First-principles data

CrBr<sub>2</sub> in C2/m by PBE+D3(BJ) (remark: not the ground state) => net magnetic moment μ 1.33 Bohr magnetons per atom
SnSiO<sub>4</sub> in P-42<sub>1</sub>m, (100) surface, 6.8 Å thick layer by PBE => γ<sub>surf</sub> 0.78 J/m²
NbVO<sub>4</sub> in I4<sub>1</sub>md by HSE06 => net magnetic moment μ 0.33 Bohr magnetons per atom
zinc blende BP, (110) surface, 9.6 Å thick layer by PET-OMAD-S (machine-learned potential) => γ<sub>surf</sub> 2.24 J/m²
Ga<sub>5</sub>AlAs<sub>6</sub> in P3m1, In<sub>Ga</sub> center (site 3 of 5), substituted fraction x = 1/15 by PET-OMat-S (machine-learned potential) => energy of substitution 0.31 eV
AlVSe<sub>4</sub> in P2/m, isolated sheet, 2-layer stack by optB86b-vdW (remark: doubtful) => density of electronic states g(E) within roughly 0.2 eV on either side of the Fermi level 0.365 states/eV per atom
WRuO<sub>4</sub> in Cmmm, (100) surface, 10.1 Å thick layer by PBE => density of electronic states g(E) within roughly 0.2 eV on either side of the Fermi level 0.582 states/eV per atom
AuO<sub>2</sub> in I4<sub>1</sub>/amd, (001) surface, 4.7 Å thick layer by SevenNet-l3i5 (machine-learned potential) => γ<sub>surf</sub> 1.03 J/m²
In2AlN3 in Cmc21 by PBE0 => computed largest spacing between adjacent energy levels near the Fermi level 2.523 eV, computed E<sub>LUMO</sub> − E<sub>HOMO</sub> 2.523 eV
Ga<sub>2</sub>TeSe in P-3m1, isolated sheet, 3-layer stack by PBE+D3(BJ) => CBM effective mass 0.13 mₑ
WMoN<sub>2</sub> in P3m1, V<sub>Mo</sub>[0] center, 36-site supercell by PBEsol => density of electronic states g(E) within roughly 0.4 eV on either side of the Fermi level 0.548 states/eV per atom
WMoS3Te in Pm by rev-vdW-DF2 (remark: doubtful) => CBM effective mass 0.65 mₑ
MnBi<sub>2</sub>Te<sub>4</sub>, isolated sheet, with +0.8% equibiaxial strain applied in the sheet plane by WC => maximum site-projected spin moment 4.477 Bohr magnetons
β-Ge<sub>3</sub>N<sub>4</sub> in P6<sub>3</sub>/m, (0001) surface, 4.7 Å thick layer by WC => computed electronic band gap 0.30 eV
IrCo6 in R-3, (10-11) surface, 12.5 Å film by PBEsol => density of electronic states g(E) within roughly 0.2 eV on either side of the Fermi level 1.401 states/eV per atom, spin polarisation of the electronic states near the Fermi level -42.74 %, maximum site-projected spin moment 1.951 Bohr magnetons
C<sub>2</sub>Si<sub>3</sub> in Cm, B<sub>Si</sub> center (site 2 of 6), 16.7% B-doped by PBEsol => cell length a 16.48 Å, unit-cell parameter b 3.063 Å, cell parameter along the c axis 4.512 Å, mean nearest-neighbor distance d<sub>NN</sub> of the dopant site 1.597 Å, change in average atomic volume -7.809 %